Calculated properties

We ran MACE-MPA-0 (machine-learned potential) on CsAg2Cl2I (P21/m) and found that its formation energy is -1.03 eV per atom.

When orthorhombic Fr₄BiAsP₄ (Fmm2) is calculated with r²SCAN+SOC (remark: doubtful: it includes the strain energy of another functional's geometry), the formation energy is -0.47 eV per atom.